compound  system  method  remark  harmonic wavenumber [cm-1]
low-cristobalite SiO2(101) (single-silanol coverage: 4.9 nm⁻²)  band of the bend of SH bonded to Mo (one mode per cell) at the reacting site after the step O-MoOCl3* + H2S → O-MoOCl2(SH)* + HCl (earlier: MoOCl4 binds at O-H and loses Cl as HCl), cell covering 1.6 square nanometres  PBEsol  such values missed their lab check in r2SCAN+rVV10; the product may have lower forms; less sure, as it couples to atoms that were held  739